Simulation summary

Formula & Case & Functional & Remark & Core-level Zr 3d5/2 binding-energy shift (relative to Zr bonded to 3 N and 5 C in gaseous ZrCp(NMe2)3) [eV] & Initial-state part of the Zr 3d5/2 shift (relative to Zr bonded to 3 N and 5 C in gaseous ZrCp(NMe2)3) [eV] & Final-state (screening) part of the Zr 3d5/2 shift (relative to Zr bonded to 3 N and 5 C in gaseous ZrCp(NMe2)3) [eV] \\
\hline
InGaZnO₄ (amorphous, 6.9 surface OH per nm²) & Zr atom (in C7H12NOZr; bonded to O, N and 5 C, and to 2 O of the surface) of the adsorbed product of the step O-Zr(C5H5)(NMe2)2* + H2O → O-Zr(C5H5)(NMe2)(OH)* + HNMe2 (earlier: ZrCp(NMe2)3 binds at O-H and loses NMe2 as HNMe2), surface concentration Γ = 0.86 nm⁻² & r2SCAN ΔSCF on r2SCAN+rVV10 geometries & not checked against measurements; one small patch, and a learned potential made the glass; the surface is metastable, as it has a lower form; the product may have lower forms; less sure for a transition metal in a compound & 0.52 & 1.17 & -0.65 \\